Computed values

[r2SCAN meta-GGA] BaAuZnGe2 [I4mm]: density = 8.047 g/cm³, mean distance to the nearest neighbour = 2.811 Å, lattice constant a = 4.587 Å, lattice constant c = 10.69 Å, mean distance from the Zn site to its 5 nearest neighbours = 2.673 Å
[r2SCAN meta-GGA] tetragonal TaRhNiMn [I-4m2] (remark: not the ground state): density = 11.88 g/cm³, mean distance to the nearest neighbour = 2.672 Å, lattice constant a = 3.902 Å, lattice constant c = 7.300 Å, mean distance from the Mn site to its 12 nearest neighbours = 2.701 Å
[GGA-PBEsol] tetragonal ordered KMgP0.5Sb0.5 [P4mm]: density = 2.801 g/cm³, mean distance to the nearest neighbour = 2.974 Å, lattice constant a = 4.587 Å, lattice constant c = 7.877 Å, mean distance from the K site to its 13 nearest neighbours = 3.675 Å
[r2SCAN meta-GGA] rhombohedral In7As2Sb5 [R3m]: density = 5.566 g/cm³, mean distance to the nearest neighbour = 2.753 Å, lattice constant a = 4.551 Å, lattice constant c = 77.94 Å, mean distance from the In site to its 4 nearest neighbours = 2.787 Å